{"formula": "the Σ3 (111)[1-10] symmetric tilt grain boundary in L12 Al3Sc", "case": "pulled along its normal at 0 K with the lateral lattice held, 40-site bicrystal 5.8 Å across at its narrowest with boundaries 12 Å apart, 450 eV cutoff, strain counted from the clean bicrystal's length, tension positive", "xc": "RPBE", "σnn(ε = 0%) [GPa]": 0.1, "σnn(ε = 3%) [GPa]": 4.4, "σnn(ε = 6%) [GPa]": 7.7, "σnn(ε = 9%) [GPa]": 9.9, "σnn(ε = 12%) [GPa]": 11.1, "σnn(ε = 15%) [GPa]": 11.8}
{"formula": "a-In–Ga–Zn–O with cation ratio In:Ga:Zn = 3:1:1", "case": "O atom (bonded to 2 In and 1 Ga at 1.82 to 2.33 Å), defect-free, quenched sample 5", "xc": "r2SCAN with semicore states", "remark": "such values missed their lab check; a learned potential made the glass", "¹⁷O quadrupolar coupling constant C_Q [MHz]": 5.23}
{"formula": "Ga diffusion along the Σ7 (21-30)[0001] symmetric tilt grain boundary in hcp Ru", "xc": "r2SCAN", "remark": "this method missed its lab check", "energy of the segregated solute minus that at its most stable site in bulk Ru [eV]": -0.88}
{"formula": "Mo3Si", "sg": "Pm-3n", "case": "Sb on Si's site", "xc": "r2SCAN", "net Bader charge of antimony [e]": -0.57, "μ(Sb) [Bohr magnetons]": 0, "relaxation volume [Å^3]": 7.9, "closest Sb-Mo contact [Å]": 2.80}
{"formula": "the transition state of the gas-phase protolysis ZrF4 + CH3CH(CH3)OH → Zr(CH3CH(CH3)O)F3 + HF", "case": "singlet path", "xc": "ωB97X-D3(BJ)", "unsigned imaginary frequency νi [cm^-1]": 242, "net charge of the first reactant fragment from Hirshfeld population analysis [e]": -0.09}
{"formula": "fluorinated monoclinic HfO2(001) surface with 7.6 bridging F atoms per nm²", "case": "surface O atom (bonded to 2 Hf, and to Si of the adsorbate; 0.1 Å below the adsorbate-free surface's top heavy atom) beside reacted SiF4 (split into F3Si (on Hf and O) and F (on Hf)), coverage 0.95 per nm²", "xc": "r2SCAN+rVV10", "remark": "one of several forms of this termination; the surface is metastable, as it has a lower form; other products may be lower", "length of the shortest oxygen–hafnium bond [Å]": 2.15, "longest O–Hf bond length [Å]": 2.20, "oxygen–silicon bond distance to the adsorbate [Å]": 1.60}
{"formula": "Sb substituting for Si at the coincidence interface of tetragonal MoSi2(110) with bilayer graphene", "case": "one solute atom per 0.71 nm², matched at 4:13 surface cells, rotated by 13.9°, graphene strained by 2.1% and 1.8%", "xc": "RPBE+D4", "remark": "not checked against measurements; an idealized interface, with no sites tried inside the graphene", "lowest segregation energy, referenced to a substitutional site in bulk MoSi2 (negative values favour segregation) [eV]": -1.70}
{"formula": "clean β-Si3N4(10-10) slab", "case": "surface N atom (bonded to 3 Si; 2.0 Å below the adsorbate-free surface's top heavy atom; N-Si 1.76 to 1.77 Å) beside intact adsorbed O3, coverage 0.76 per nm²", "xc": "HSE06 ΔSCF on r2SCAN+rVV10 geometries", "remark": "its lab check passed, but had no case like this; a bond of the surface opens", "N 1s core-level binding energy (CLBE, from the surface's pre-adsorption vacuum level, aligned to one measured peak) [eV]": 403.66, "N 1s binding energy shift relative to the substrate peak [eV]": 0.07}